DFT results

## Ba11BiCu6W6O36 in P1, #1
r2SCAN+U results
cell volume per atom: 13.8 Å^3/atom

## Co3NiSi4 in R3, (11-20) surface, no spin
DFT (r2SCAN) results
surface energy σ: 1.84 J m⁻²

## ZnTi(BO3)2 in R-3, #148
hybrid DFT (HSE06) results
theoretical minimum direct band gap: 4.45 eV

## Y3Ni8Ge8 in P4/mmm, #123
DFT (r2SCAN) results
G-modulus: 52 GPa
Young's modulus E: 138 GPa

## La2TiO5 in P21/c, #14, (100)-oriented surface
PET-MAD, on structures that it relaxed and DFT didn't results
remark: on (100)
activation energy for dissociative chemisorption of H2O(g) (ML potential energies and geometries): 0.00 eV

## Sc2Hg4Zn in P4/mmm, #123
DFT-PBEsol results
G-modulus: 25 GPa
Young's modulus E: 66 GPa

## CsLi2Sb in P-3m1, #164
r2SCAN+rVV10 results
G-modulus: 10 GPa
Young's modulus E: 25 GPa

## Ba2Ga2Se5 in Pbca
r2SCAN+rVV10 results
magnetic moment per atom: 0.00 Bohr magnetons per atom

## ScHfO3(OH) in P21/c
DFT (r2SCAN) results
heat of formation: -3.21 eV per atom

## C1b MnAuSn, (310)-oriented surface
DFT (r2SCAN) results
WF: 4.42 eV

## ZnCr(BO3)2 in R-3, #148
r2SCAN+rVV10 results
heat of formation: -2.28 eV per atom

## SnBi in R3m, #160
r2SCAN+rVV10 results
heat of formation: 0.06 eV per atom

## Sc4C2SbF2 in P63/mmc, #194
DFT (r2SCAN) results
heat of formation: -1.88 eV per atom

## Ba3Cu2ScInO5Te2 in Cmmm, #65, (131)-oriented surface
DFT (r2SCAN) results
remark: may be polar
surface energy σ: 0.69 J m⁻²

## BiGa(BO3)2 in C2
r2SCAN+rVV10 results
cell volume per atom: 12.1 Å^3/atom

## Ti3TcRh2 in P4/mmm, #123
DFT (r2SCAN) results
specific surface energy of the easiest face in its most favourable termination: 1.84 J m⁻²
work function of the most stable termination of the lowest-energy surface: 4.38 eV

## AlB2-type zirconium boride in P6/mmm, #191
DFT (r2SCAN) results
density: 6.07 g/cm³
cohesive energy (E_coh): 7.09 eV per atom
density of states at the Fermi energy: 0.092 per eV per atom
experiment: density = 6.1 g/cm³ (theoretical density), cohesive energy = 7.11 eV per atom (hexagonal, atomization energy from thermochemical data at 298 K)

## bcc francium, spin polarisation off
r2SCAN+rVV10 results
cell volume per atom: 112.8 Å^3/atom

## Cs4NaSnWO3F9 in P3m1, #156, (10-11)-oriented surface
DFT (r2SCAN) results
surface energy σ: 0.25 J m⁻²

## NiMnF8 in Imm2
r2SCAN+rVV10 results
energetic preference for ferromagnetism over the lowest-lying alternative ordering: -1 meV per magnetic atom

## Hg(NO3)I in Pnma
r2SCAN+D4 results
density: 5.27 g/cm³
energy relative to competing phases: -16 meV/atom

## VBO4 in I-4, #82
r2SCAN+U+rVV10 results
density: 2.64 g/cm³
energy relative to competing phases: 39 meV/atom

## Cs2RbBi2Ta3O12 in P21/m
r2SCAN+rVV10 results
average surface energy of the equilibrium crystal shape: 0.27 J m⁻²
Wulff area fraction of the main facet family: 73 %
flatness of the equilibrium crystal shape: 4.79
E_f of a 5 nm nanoparticle: -2.378 eV per atom

## UReB4 in Pmmm, #47
DFT (r2SCAN) results
G-modulus: 154 GPa
Young's modulus E: 376 GPa

## CsAgTe in Cmcm, #63, (100)-oriented surface
r2SCAN+rVV10 results
ionization potential: 4.44 eV

## CuNi2CoTe8 in P-3m1, #164
r2SCAN+rVV10 results
density: 7.70 g/cm³
energy relative to competing phases: 23 meV/atom
cohesive energy (E_coh): 3.41 eV per atom
density of states at the Fermi energy: 0.44 per eV per atom

## Cd15PbGe8Si8P32 in P2, #3
r2SCANh results
theoretical Eg: 1.09 eV

## magnesium hexafluorostannate (MgSnF6) in R-3, #148
r2SCAN+rVV10, without spin-orbit coupling, over all directions results
me*: 0.67 m0

## RhTl in Pm-3m, #221
r2SCAN+rVV10 results
heat of formation: 0.06 eV per atom

## NaBa8Al12SbO24 in Pm-3m, #221
DFT (r2SCAN) results
density: 3.59 g/cm³
energy relative to competing phases: -8 meV/atom
cohesive energy (E_coh): 5.97 eV per atom

## La8Ga16O35Te in Cm, #8
r2SCANh results
heat of formation: -2.54 eV per atom

## Ca5Au2Tl4 in Pbam, #55, (110)-oriented surface
DFT (r2SCAN) results
surface energy σ: 0.77 J m⁻²